Calculated properties

crystal, system, theory, remark, log10 k (k in s⁻¹) at 100 °C, log10 k (k in s⁻¹) at 200 °C, log10 k (k in s⁻¹) at 300 °C, log10 k (k in s⁻¹) at 400 °C
SiO2(101) surface (α-cristobalite) bearing 4.9 OH/nm² as single silanols, "reaction O-V(NEtMe)3* → O-VH(NEtMe)2* + MeN=CHMe (β-hydride elimination; following O-H* + V(NEtMe)4 → O-V(NEtMe)3* + HNEtMe; the grafted V is bonded to one O of the surface), 1.63 nm² slab cell", transition-state theory on r2SCAN+rVV10, not checked against measurements; the products lie above the transition state, -10.5, -5.7, -2.5, -0.3